{"formula": "Si5C", "sg": "Imm2", "case": "at 6 GPa", "xc": "MS-B86bl", "electronic density of states near the Fermi level (within about 0.2 eV) [states/eV per atom]": 0.052}
{"formula": "TiNbMn2", "sg": "P4/mmm", "xc": "DFT-LDA", "electronic density of states near the Fermi level (within about 0.2 eV) [states/eV per atom]": 0.856, "⟨vF⟩ [10⁵ m/s]": 3.379, "maximum local spin moment [μB]": 0.001}
{"formula": "NiAgIn4", "sg": "P4/mmm", "case": "at 3 GPa", "xc": "DFT-LDA", "electronic density of states near the Fermi level (within about 0.2 eV) [states/eV per atom]": 0.371}
{"formula": "Pd2Cu3In", "sg": "P-62m", "case": "lattice fixed to that of Au2Cu3In", "xc": "AM05", "electronic density of states near the Fermi level (within about 0.2 eV) [states/eV per atom]": 0.365}
{"formula": "LaCoBN", "sg": "P4/nmm", "xc": "mBEEF", "electronic density of states near the Fermi level (within about 0.2 eV) [states/eV per atom]": 0.202}
{"formula": "Au2AgIn2Sn", "sg": "P-4m2", "xc": "DFT (PBEsol)", "electronic density of states near the Fermi level (within about 0.2 eV) [states/eV per atom]": 0.338, "G_Hill [GPa]": 14.44, "Hill Young's modulus EH [GPa]": 40.90, "C11 [GPa]": 106.7, "C12 [GPa]": 72.23, "C13 [GPa]": 69.73}
{"formula": "BaWAs3", "sg": "C2/m", "case": "at 3 GPa", "xc": "DFT (PBEsol)", "electronic density of states near the Fermi level (within about 0.2 eV) [states/eV per atom]": 0.378}
{"formula": "CoNiAg4", "sg": "P4/mmm", "xc": "r2SCAN meta-GGA", "electronic density of states near the Fermi level (within about 0.2 eV) [states/eV per atom]": 0.604, "degree of spin polarisation around EF [%]": -44.22, "maximum local spin moment [μB]": 2.099}
{"formula": "SnSi3Ge4", "sg": "P3m1", "case": "at 0.5 GPa", "xc": "DFT (PBEsol)", "electronic density of states near the Fermi level (within about 0.2 eV) [states/eV per atom]": 0.115}
{"formula": "MnCoNi4", "sg": "Pmm2", "xc": "vdW-DF2", "electronic density of states near the Fermi level (within about 0.2 eV) [states/eV per atom]": 1.393, "degree of spin polarisation around EF [%]": -45.40, "maximum local spin moment [μB]": 3.107}
{"formula": "MgYAlGe2", "sg": "P3m1", "xc": "WC", "electronic density of states near the Fermi level (within about 0.2 eV) [states/eV per atom]": 0.171}
{"formula": "NiAs-type PtSn", "sg": "P63/mmc", "case": "-0.75% biaxial strain in the (0001) plane", "xc": "DFT-LDA", "electronic density of states near the Fermi level (within about 0.2 eV) [states/eV per atom]": 0.378, "⟨vF⟩ [10⁵ m/s]": 9.424}